compound & symmetry & case & method & remark & result \\
\hline
Cr3Al4 & I4/mmm & (100) slab, slab thickness = 6.0 Å & MVS & doubtful: the cells may be in different spin or electronic states, so their differences needn't come from the stated change & average DOS within approximately ±0.2 eV of the Fermi level 0.612 states/eV per atom; spin polarization near the Fermi level 1.83 % \\
La2PtPd & R-3m & (11-20) slab, slab thickness = 6.3 Å & HISS & - & average DOS within approximately ±0.2 eV of the Fermi level 0.499 states/eV per atom \\
Pt2Au & P-3m1 & - & WC & - & average DOS within approximately ±0.2 eV of the Fermi level 1.205 states/eV per atom; Fermi velocity averaged over the Fermi surface 4.096 10⁵ m/s \\
La2Cu3Ga6 & P-62m & (10-10) surface, 6.6 Å film & DFT (PBEsol) & - & average DOS within approximately ±0.2 eV of the Fermi level 0.739 states/eV per atom \\
Mg4PdAl & I422 & (100) slab, slab thickness = 10.1 Å & DFT (r2SCAN) & doubtful & average DOS within approximately ±0.2 eV of the Fermi level 0.423 states/eV per atom \\
TaNbSi & Fmmm & - & DFT (PBEsol) & - & average DOS within approximately ±0.2 eV of the Fermi level 0.618 states/eV per atom; arithmetic mean of the Voigt and Reuss shear moduli 111.9 GPa; aggregate Young's modulus Y (VRH) 286.1 GPa; Poisson's ratio from the Hill-averaged bulk and shear moduli 0.279; longitudinal sound velocity v_l (polycrystalline) 5.890 km s⁻¹; transverse elastic wave velocity in the polycrystal 3.263 km s⁻¹ \\
Ti5Ru3 & P4/mmm & - & DFT-LDA & - & average DOS within approximately ±0.2 eV of the Fermi level 0.722 states/eV per atom \\
La2PAs & P4/mmm & (110) slab, slab thickness = 9.1 Å & WC & - & average DOS within approximately ±0.2 eV of the Fermi level 0.055 states/eV per atom \\
Ti2PSe2 & R-3m & two-dimensional (2D) nanosheet, 3-layer-thick film & rVV10 & - & average DOS within approximately ±0.2 eV of the Fermi level 0.434 states/eV per atom \\
L10 CoNi & - & (110) slab, slab thickness = 5.1 Å & DFT (PBEsol) & - & average DOS within approximately ±0.2 eV of the Fermi level 1.548 states/eV per atom; spin polarization near the Fermi level -79.34 %; highest spin magnetic moment among all atomic sites 1.966 μ_B \\
Rh3In & I4/mmm & (100) surface, 5.9 Å film & rev-vdW-DF2 & - & average DOS within approximately ±0.2 eV of the Fermi level 1.333 states/eV per atom \\
CuPtSb & Cmce & (001) slab, slab thickness = 12.9 Å & r2SCAN+D3(BJ) & - & average DOS within approximately ±0.2 eV of the Fermi level 0.487 states/eV per atom \\
Fe3Al2B2 & Cmmm & (110) surface, 5.7 Å film & hybrid DFT (HSE06) & - & average DOS within approximately ±0.2 eV of the Fermi level 0.194 states/eV per atom; spin polarization near the Fermi level 24.10 %; highest spin magnetic moment among all atomic sites 2.875 μ_B \\
SrScP & - & film, in (100) orientation,, slab thickness of about 10 Å, indexed in the ordered cell, Sc atoms nearest the surface replaced with Y & hybrid DFT (HSE06) & - & average DOS within approximately ±0.2 eV of the Fermi level 0.461 states/eV per atom \\
SrNiAl2 & R3m & (11-20) slab, slab thickness = 10.5 Å & vdW-DF-cx & doubtful & average DOS within approximately ±0.2 eV of the Fermi level 0.624 states/eV per atom \\
HfTiMoNi & P4mm & (110) slab, slab thickness = 6.7 Å & vdW-DF-C09 & - & average DOS within approximately ±0.2 eV of the Fermi level 1.175 states/eV per atom \\